Calculated properties

With LDA, we obtain for Sn2MoWO10 (space group Pm) (remark: doubtful: it includes the strain energy of another functional's geometry) a formation energy from the elements of -1.93 eV/atom. With PET-OMat-S (machine-learned potential), we obtain for a two-dimensional crystal of VSnS2Se2 (space group Pm) (1 layer) (remark: doubtful: it includes the strain energy of another functional's geometry) a formation energy from the elements of -0.48 eV/atom. With PBEsol, we obtain for Sc3In2GaN6 (space group R3) a formation energy from the elements of -1.02 eV/atom. Calculations on a two-dimensional crystal of Mg2ClBr3 (space group P2/m) (1 layer) with PBE+D3(BJ) yield a formation energy from the elements of -1.75 eV/atom. Calculations on In6AsP2Sb3 (space group P31m) with PBE yield a formation energy from the elements of -0.13 eV/atom. Calculations on WTe2 (tungsten(IV) telluride) (space group R3m) with rVV10 yield a formation energy from the elements of 0.03 eV/atom. In the lab, WTe2 (Pmn21) shows a formation enthalpy of -0.131 eV/atom (single crystal, 298.15 K, fluorine combustion calorimetry). Calculations on Mo3ReS8 (space group Imm2) with r²SCAN+rVV10 (remark: doubtful: it includes the strain energy of another functional's geometry) yield a formation energy from the elements of -0.90 eV/atom. Calculations on HfTiCSi (space group Pmc2_1) with PET-MAD-S 1.6 (machine-learned potential) yield a formation energy from the elements of -0.44 eV/atom. With PW91, we obtain for In6Al (space group C2/m) (remark: doubtful: it includes the strain energy of another functional's geometry) a formation energy from the elements of 0.06 eV/atom. Calculations on wurtzite indium monophosphide with r2SCAN (remark: doubtful: it includes the strain energy of another functional's geometry) yield a formation energy from the elements of -0.36 eV/atom. Measurements on InP (F-43m) find a formation enthalpy of -88.7 kJ/mol (298 K). With PBEsol, we obtain for PtNiSi2 (space group Pmn2_1) (remark: doubtful: it includes the strain energy of another functional's geometry) a formation energy from the elements of -0.64 eV/atom. With PBEsol, we obtain for TaNbW2 (space group P2/m) a formation energy from the elements of -0.06 eV/atom. With PBE, we obtain for Sn2PtSSe5 (space group Cm) (remark: doubtful: it includes the strain energy of another functional's geometry) a formation energy from the elements of -0.35 eV/atom. Calculations on monoclinic caustic soda with r2SCAN yield a formation energy from the elements of -1.43 eV/atom. In the lab, NaOH (α, Cmcm) shows a formation enthalpy of -426.6 kJ/mol (298 K). With LAK, we obtain for Tl3AsSe3 (thallium arsenic selenide) (space group R3m) a formation energy from the elements of -0.43 eV/atom. Calculations on Co4Ni2PtCu5 (space group Pmm2) with r2SCAN (remark: doubtful: it includes the strain energy of another functional's geometry) yield a formation energy from the elements of 0.06 eV/atom. Calculations on rutile-type iridium(IV) oxide with PBEsol (remark: doubtful: it includes the strain energy of another functional's geometry) yield a formation energy from the elements of -0.90 eV/atom. Experimentally, it has a formation enthalpy of -242.7 kJ/mol (298.15 K). Calculations on In3PSb2 (space group Imm2) with PBEsol yield a formation energy from the elements of -0.09 eV/atom. With WC, we obtain for BaGe5 (space group Imma) (remark: doubtful: it includes the strain energy of another functional's geometry) a formation energy from the elements of -0.29 eV/atom. Calculations on GaAl2P3 (space group Imm2) with PBE yield a formation energy from the elements of -0.57 eV/atom. With PET-MAD-S 1.6+D3(BJ) (machine-learned potential), we obtain for Sb4Se3Te3 (space group Pmn2_1) a formation energy from the elements of -0.19 eV/atom. With PET-OMat-S+D3(BJ) (machine-learned potential), we obtain for HfZrSn2S4Se4 (space group C2/m) a formation energy from the elements of -0.91 eV/atom. Calculations on BiSbSTe2 (space group R3m) with PBE+D3(BJ) yield a formation energy from the elements of -0.21 eV/atom. Calculations on TaMoN (space group P4/nmm) with MACE-MPA-0 (machine-learned potential) yield a formation energy from the elements of -0.82 eV/atom. Calculations on CuIn2 (space group C2/m) with PET-OMAD-S (machine-learned potential) yield a formation energy from the elements of 0.11 eV/atom. With r2SCAN, we obtain for Ta3NbC2 (space group P2/m) a formation energy from the elements of -0.70 eV/atom. Calculations on InGaSSe (space group P-6m2) with r2SCAN (remark: doubtful: it includes the strain energy of another functional's geometry) yield a formation energy from the elements of -0.69 eV/atom. Calculations on In2AlGaZn2O8 (space group R3m) with PBE yield a formation energy from the elements of -1.82 eV/atom. Calculations on ilmenite-type magnesium metasilicate with r2SCAN (remark: doubtful: it includes the strain energy of another functional's geometry) yield a formation energy from the elements of -3.00 eV/atom. In experiments on it, the formation enthalpy is -1509 kJ/mol, or -3.128 eV/atom (akimotoite, 298 K). Calculations on In2Ga2AlAs5 (space group R3m) with AM05 (remark: doubtful: it includes the strain energy of another functional's geometry) yield a formation energy from the elements of -0.29 eV/atom. With r²SCAN+rVV10, we obtain for CoAgGe2 (space group Pmc2_1) (remark: doubtful: it includes the strain energy of another functional's geometry) a formation energy from the elements of 0.09 eV/atom. With PET-OMat-S (machine-learned potential), we obtain for In2Al4As3P3 (space group P3m1) a formation energy from the elements of -0.40 eV/atom.